Calculated properties

- triclinic Y₂Sc₄AsS₅ (P1, triclinic): HISS volume 19.1 Å^3/atom
- monoclinic ZrW₂MoSe₃S₅ (Pm, monoclinic): rev-vdW-DF2 electronic DOS in a window of about ±0.4 eV centered on the Fermi energy 0.314 states/eV per atom, alloy formation enthalpy from the Pmm2 parent compounds ZrW₂MoS₈ and ZrW₂MoSe₈ 6.853 meV atom⁻¹
- monoclinic CsTiTe₂ (C2/c, monoclinic): PBE0 calculated VBM–CBM gap 2.65 eV
- (110)-oriented tetragonal Ni₅Ga₄Al surface (P4/mmm, tetragonal), 8.2 Å thick: HSEsol (remark: doubtful) electronic DOS in a window of about ±0.2 eV centered on the Fermi energy 0.394 states/eV per atom
- (100)-oriented monoclinic Y₂IrGe surface (P2₁/m, monoclinic), 10.7 Å thick: LDA electronic DOS in a window of about ±0.2 eV centered on the Fermi energy 0.848 states/eV per atom
- monoclinic Cd₄Hg₄S₅Te₃ (Pm, monoclinic), neutral Hg vacancy defect (site 2 of 4), 32-site supercell, all Δμ = 0 relative to the elemental phases: PET-OMat-S+D3(BJ) (machine-learned potential) defect formation energy 1.12 eV
- monoclinic Sn₃Cl₈ (P2₁/c, monoclinic): LDA (remark: doubtful: it includes the strain energy of another functional's geometry) E_form -1.08 eV atom⁻¹
- monoclinic In₂Al₅As₄Sb₃ (Cm, monoclinic), neutral As vacancy defect (site 4 of 4), 42-site supercell, all Δμ = 0 relative to the elemental phases: MACE-MPA-0 (machine-learned potential) defect formation energy 3.16 eV
- Zr2CoGe (P21/m), (010) surface, 11.2 Å film: HISS electronic DOS in a window of about ±0.2 eV centered on the Fermi energy 0.549 states/eV per atom
- CdGa2Se2Te2 (P1), Pb substituting for Ga (site 1 of 2), 10% Pb: r²SCAN unit-cell edge length a 5.979 Å, b-axis lattice constant 6.048 Å, lattice parameter c 7.112 Å, average distance from the dopant site to its 4 nearest neighbors 2.908 Å, change in average atomic volume 1.635 %
- (11-20)-oriented hexagonal CaAuAs surface (P-6m2, hexagonal), 15.2 Å thick: HSE12s calculated VBM–CBM gap 0.00 eV
- β-tellurium trioxide, Rh incorporated on the Te sublattice, 1 out of 8: vdW-DF-cx calculated electronic gap between occupied and empty levels 0.222 eV
- (100)-oriented monoclinic K₂Sn₃Te₅ surface (C2/m, monoclinic), 20.4 Å thick: BEEF-vdW CBM depth below vacuum 3.92 eV
- (100)-oriented tetragonal Li₂CdSiS₄ surface (I-4, tetragonal), 14.0 Å thick: LDA CBM depth below vacuum 3.37 eV
- monoclinic In₂Ga₅Sb₇ (Cm, monoclinic): HSE06 calculated widest DOS gap near the Fermi level E_F 0.320 eV, calculated electronic gap between occupied and empty levels 0.320 eV
- YAu2Ga2 (Cmme), Si substituting for Ga (4-fold site), 1 in 12: PBEsol electronic DOS in a window of about ±0.4 eV centered on the Fermi energy 0.425 states/eV per atom
- trigonal HfNbSnS₆ (P312, trigonal), 2D sheet, 1L: LDA electronic DOS in a window of about ±0.2 eV centered on the Fermi energy 0.243 states/eV per atom
- Hf3S3Se2Te (Cm): rev-vdW-DF2 E_form -1.44 eV atom⁻¹
- orthorhombic Ba₂Sr₂O₃ (Cmm2, orthorhombic): r²SCAN mass per unit volume 4.058 g/cm^3, unit-cell edge length a 8.254 Å, b-axis lattice constant 8.408 Å, lattice parameter c 5.872 Å, Sr–neighbour distance averaged over the 3 closest atoms 2.438 Å
- tetragonal Pd₉CuBi₂ (P4/mmm, tetragonal): r²SCAN electronic DOS in a window of about ±0.4 eV centered on the Fermi energy 0.629 states/eV per atom
- rhombohedral Ti₄Rh₃ (R-3, rhombohedral), neutral C interstitial, Rh-rich environment, 28 atoms per supercell: optB88-vdW (remark: doubtful: it includes the strain energy of another functional's geometry) defect formation energy -0.16 eV
- rhombohedral sodium tantalate (R3c, rhombohedral): r²SCAN mean electronic dielectric constant ε_∞ 4.609, long-wavelength index of refraction (isotropic average) 2.147, signed birefringence (n_ε − n_ω) -0.004
- monoclinic Mg₂CdHgSeTe₃ (Pm, monoclinic): r²SCAN volume 32.7 Å^3/atom
- cubic Ba₂AuCu (Fm-3m, cubic): r²SCAN E_form -0.34 eV atom⁻¹